Simulation summary

Within PBE, MnP-type nickel monosilicide [Pnma] is found to have a density of states within about 0.2 eV of the Fermi level of 0.285 states/eV per atom.

Within r2SCAN+rVV10, a (110)-cut slab of cobalt aluminide (slab thickness of about 10 Å) is found to have a density of states within about 0.2 eV of the Fermi level of 0.542 states/eV per atom.

The (110) facet of GeNiSi [F4̄3m] (7.9 Å slab) was studied in PBEsol, where its density of states within about 0.2 eV of the Fermi level equals 0.298 states/eV per atom.

B1 scandium phosphide was studied in PBE, where its density of states within about 0.2 eV of the Fermi level equals 0.128 states/eV per atom.

Within PBEsol, the (0001) facet of hcp nickel (16.1 Å slab) is found to have a density of states within about 0.2 eV of the Fermi level of 1.976 states/eV per atom, a spin polarisation near the Fermi level of -83.26 % and a largest spin moment on one atom of 0.715 μB.

The (112̄0) facet of CoRh [P6̄m2] (6.5 Å slab) was studied in PBEsol, where its density of states within about 0.2 eV of the Fermi level equals 1.470 states/eV per atom, its spin polarisation near the Fermi level equals -33.49 % and its largest spin moment on one atom equals 1.988 μB.

Within RPBE, the (111) facet of fcc silver (9.6 Å slab) is found to have a density of states within about 0.2 eV of the Fermi level of 0.305 states/eV per atom.

Within PBE, a (100) film of LiNiP (about 8 Å thick (on the ordered crystal's own axes), with Ga for the outermost Li) is found to have a density of states within about 0.2 eV of the Fermi level of 0.610 states/eV per atom.

Within PBEsol, the (100) facet of FeB-type titanium monosilicide [Pnma] (6.5 Å slab) (remark: doubtful) is found to have a density of states within about 0.2 eV of the Fermi level of 0.605 states/eV per atom.

A (001) film of AuGa (about 9 Å thick, with La for the outermost Ga) was studied in PBEsol (remark: doubtful), where its density of states within about 0.2 eV of the Fermi level equals 0.521 states/eV per atom.

B1 lanthanum antimonide was studied in PBE (remark: doubtful), where its density of states within about 0.2 eV of the Fermi level equals 0.135 states/eV per atom.

The (0001) facet of Ga₃Ni₂ [P3̄m1] (4.9 Å slab) was studied in PBE, where its density of states within about 0.2 eV of the Fermi level equals 0.591 states/eV per atom.